Simulation summary

| crystal | system | theory | remark | result |
|---|---|---|---|---|
| a-Al2O3 with OH coverage of 7.2 nm⁻² | N atom (bonded to 2 C and Zr; one of 3 alike) of intact adsorbed Zr(NMe2)4, θ = 0.45 nm⁻² | r2SCAN ΔSCF on r2SCAN+rVV10 geometries | its lab check passed, but had no case like this; one small patch, and a learned potential made the glass; the surface is metastable, as it has a lower form; at best metastable, as a reacted form is lower | N 1s binding energy (referenced to the vacuum level of the adsorbate-free surface, calibrated to one measured line) 402.90 eV |
| β-Si3N4(0001) (6.0 NH2/nm², 6.0 NH/nm²) | N atom (in C4H12N2Si; bonded to 2 C and Si; N-C 1.38 to 1.45 Å, N-Si 1.75 Å) of the adsorbed product of the step N-SiH(NMe2)2* + H → N-SiH(NMe2)(NMeCH2)* + H2 (earlier: SiH(NMe2)3 binds at N-H and loses NMe2 as HNMe2), θ = 0.67 nm⁻² | HSE06 ΔSCF on r2SCAN+rVV10 geometries | its lab check passed, but had no case like this; the product may have lower forms | N 1s binding energy (referenced to the vacuum level of the adsorbate-free surface, calibrated to one measured line) 403.05 eV; N 1s relative binding energy (substrate line set to zero) 2.61 eV |
| clean AlN(10-10) | surface N atom (bonded to 3 Al, and to Ti of the adsorbate; level with the adsorbate-free surface's top heavy atom) beside the adsorbed product of the step Ti(NMe2)4 → Ti(NMe2)3* + NMe2*, θ = 1.08 nm⁻² | r2SCAN ΔSCF on r2SCAN+rVV10 geometries | its lab check passed, but had no case like this; the product may have lower forms | N 1s binding energy (referenced to the vacuum level of the adsorbate-free surface, calibrated to one measured line) 400.87 eV; N 1s relative binding energy (substrate line set to zero) -0.24 eV; initial-state contribution to the N 1s core-level shift relative to the substrate peak 0.05 eV; final-state (screening) contribution to the N 1s binding energy shift from the substrate line -0.29 eV |
| hydroxylated m-HfO2(-111) with terminal and bridging OH coverages of 2.3 and 2.3 nm⁻² | N atom (in C6H19N3OTa; bonded to 2 C and Ta, and to Hf of the surface) of the adsorbed product of the step O-Ta(NMe2)4* + H2O → O-Ta(NMe2)3(OH)* + HNMe2 (earlier: Ta(NMe2)5 binds at O-H and loses NMe2 as HNMe2), θ = 0.76 nm⁻² | HSE06 ΔSCF on r2SCAN+rVV10 geometries | its lab check passed, but had no case like this; the product may have lower forms | N 1s binding energy (referenced to the vacuum level of the adsorbate-free surface, calibrated to one measured line) 403.35 eV |